Calculated properties

[r2SCAN+D3(BJ)] C7H3F2P in P2_1/m, #11: bulk modulus = 8 GPa
[MACE-MPA-0 (machine-learned potential)] ScTlS2 in R-3m, #166: bulk modulus = 46 GPa
[r²SCAN] Au2Ag6As in Immm, #71, cell parameters taken from Au2Ag6Sb: bulk modulus = 83 GPa
[SevenNet-0 (machine-learned potential)] Zr4HfSiN2 in P-6m2, #187, cell parameters taken from Ti4HfSiN2: bulk modulus = 229 GPa